Simulation summary

We ran rev-vdW-DF2 on Al4 cluster adsorbed on monolayer MoTe2 (adsorption only, no surface reaction) (remark: the same calculation in r2SCAN+rVV10 missed its lab check) and found that its total energy difference, heaped or upright configuration minus flat-lying configuration is 0.64 eV. We ran DFT (PBEsol) on Al_4/β-Si3N4(10-10) with surface NH2 and NH densities of 4.5 and 4.5 nm⁻², respectively (adsorption only, no surface reaction) (remark: the same calculation in r2SCAN+rVV10 missed its lab check; may include a change of the surface itself) and found that its total energy difference, heaped or upright configuration minus flat-lying configuration is 0.37 eV. When a 6-atom In cluster on monolayer MoSe2 (unreacted with the surface) is calculated with r²SCAN+rVV10 (remark: this method missed its lab check; a larger cell may hold a lower, longer shape), the total energy difference, heaped or upright configuration minus flat-lying configuration is 0.03 eV. We ran r²SCAN+rVV10 on a 3-atom Zn cluster on bare GaAs(110) (unreacted with the surface) (remark: this method missed its lab check; may include a change of the surface itself) and found that its total energy difference, heaped or upright configuration minus flat-lying configuration is 0.54 eV. When Re_4 on clean Ta-terminated θ-TaN(0001) (adsorption only, no surface reaction) is calculated with r²SCAN+rVV10 (remark: this method missed its lab check; the slab's magnetism may be an artefact), the total energy difference, heaped or upright configuration minus flat-lying configuration is 2.37 eV. When a 3-atom In cluster on 4H-SiC(0001), with one H on each top Si atom (unreacted with the surface) is calculated with DFT (PBEsol) (remark: the same calculation in r2SCAN+rVV10 missed its lab check), the total energy difference, heaped or upright configuration minus flat-lying configuration is -0.03 eV. We ran DFT (PBEsol) on a 4-atom Rh cluster on bare hexagonal La2O3(0001) (unreacted with the surface) (remark: the same calculation in r2SCAN+rVV10 missed its lab check) and found that its total energy difference, heaped or upright configuration minus flat-lying configuration is -0.90 eV. We ran r²SCAN+rVV10 on Bi_3/RuAl(110) (clean surface) (adsorption only, no surface reaction) (remark: this method missed its lab check; the program warned about an electronic state; the slab's magnetism may be an artefact; the heaped form may be barely stable, or a saddle) and found that its total energy difference, heaped or upright configuration minus flat-lying configuration is 2.88 eV.